With LDA on r2SCAN+rVV10 geometries, we obtain for a free-standing (001) film of 6 cation layers cut from tetragonal (P42/nmc) HfO2 (indexed on a 3.6 × 3.6 × 5.2 Å cell, with 1 × (O replaced by 2 F) on each face per 25 Å² cell) (remark: not checked against measurements) a total energy of the corresponding bulk phase relative to the bulk m-phase (P21/c) of 114.6 meV per cation.

With r2SCAN+rVV10//rev-vdW-DF2, we obtain for AlH3 adsorbed on the Ru (0001) facet (remark: the same calculation in rev-vdW-DF2 missed its lab check on binding energies) a harmonic-oscillator adsorption free energy at 10 Pa, 200 °C of -2.96 eV, a harmonic-oscillator adsorption free energy at 10 Pa, 300 °C of -2.72 eV and a harmonic-oscillator adsorption free energy at 10 Pa, 400 °C of -2.48 eV.

Calculations on the reaction AlCl3(g) → AlCl2* + Cl* (dissociative adsorption; AlCl2 goes to the N atom and Cl to the Ga atom) at two bonded surface atoms (bare Ga and bare N) on GaN(11-20) (clean surface) (simulation cell of area 1.14 nm²) with RPBE//r2SCAN+rVV10 (remark: r2SCAN+rVV10 missed its lab check on barriers) yield an energy barrier relative to the adsorbed reactants of 1.57 eV, an E(TS) − E(separated reactants) of -0.30 eV and an energy barrier in the reverse direction of 0.16 eV.

Calculations on the reaction Al(NMe2)2* + F* + Ga(NMe2)3(g) → Al(NMe2)3* + GaF(NMe2)2(g) at a top Al atom (originally bonded to 5 F) on AlF3 in amorphous form (cell area 1.39 nm²) with r2SCAN+rVV10 (remark: not checked against measurements; one site of one small amorphous model) yield a reaction energy of the ligand's uptake of 0.85 eV.

Calculations on the aqueous conversion of [Pb(C2H3N3)(H2O)5]²⁺ (distorted pentagonal pyramidal, singlet, ligand bound by 1 ring N, protonated at ring N) to [Pb(C2H3N3)(H2O)3]²⁺ (seesaw, singlet, ligand bound by 1 ring N, protonated at ring N) (balanced by liquid water; ligand, in any protonation state: 1,2,4-triazole) with LC-ωPBE-D3(BJ)/SMD//B3LYP-D4 with no outer waters (remark: not checked against measurements) yield a standard ΔG at 25 °C of -12.7 kJ mol⁻¹.

Calculations on P21/m AuAl(010) with one adsorbed H atom per cell (160 Å² surface cell, cell with β = 92°) with r2SCAN meta-GGA (remark: not checked against measurements; a wider cell would probably scatter more) yield a share of surface-reflected electrons that conserve k∥ of 0.88 and an interband reflection probability of electrons of 0.23.

Calculations on a surface O atom (bonded to Si, and to Al of the adsorbate; 0.5 Å below the adsorbate-free surface's top heavy atom; one of 2 alike) beside the adsorbed product of the step O-H* + O-AlMe(OiPr)* → (O)2Al(OiPr)* + CH4 (earlier: AlMe2(OiPr) monomer binds at O-H and loses Me as CH4) on amorphous SiO2 with 4.1 OH per nm² (coverage 0.69 per nm²) with r2SCAN ΔSCF on r2SCAN+rVV10 geometries (remark: its lab check passed, but had no case like this; one small patch, and a learned potential made the glass; the surface is metastable, as it has a lower form; the product may have lower forms) yield an E_B(O 1s) (adsorbate-free surface E_vac = 0, calibrated to one experimental line) of 537.34 eV, an oxygen 1s core-electron binding energy shift (ΔCEBE) from the same level in the substrate of -0.87 eV, an initial-state O 1s chemical shift referenced to the substrate signal of -1.00 eV and a ΔBE_final(O 1s) vs. substrate peak of 0.13 eV.

Calculations on an O atom (bonded to 3 In and 1 Zn; 3.78 Å from the defect) at interstitial H (charge -1; as a hydroxyl; nearest metals Ga at 2.3 Å, In at 2.4 Å, In at 2.6 Å, Zn at 2.7 Å and In at 2.9 Å) in amorphous InGaZnO_x (In/Ga/Zn molar ratio 2/1/2) with r2SCAN meta-GGA (remark: such values missed their lab check; a learned potential made the glass; metals trap two of the electrons, and in HSE06 such forms are almost never as stable as charge +1) yield a C_Q (e²qQ/h) of ¹⁷O of 2.59 MHz and an EFG asymmetry parameter η of 0.31.